Computed values

Formula  Space group  Case  Functional  Remark  Result
wurtzite ZnO  P63mc  Pd on Zn's site, charge +2, spin 1, about C3v symmetry  DFT-HSE06  -  net spin on all the O atoms 1.03 electrons; net spin on all the Pd atoms 0.93 electrons; net spin on all the Zn atoms 0.04 electrons
m-ZrO2  -  Rh_Zr center, spin-1/2 center with charge -2 and roughly C1 symmetry  PBEsol on HSE06 geometries  this charge is never the stable one  net spin on all the O atoms 0.21 electrons; net spin on all the Rh atoms 0.74 electrons; net spin on all the Zr atoms 0.04 electrons
rutile TiO2  P4_2/mnm  Ru_Ti center, charge -1, spin 1/2, about D2h symmetry  r²SCAN on HSE06 geometries  -  net spin on all the O atoms 0.20 electrons; net spin on all the Ru atoms 0.80 electrons; net spin on all the Ti atoms 0.00 electrons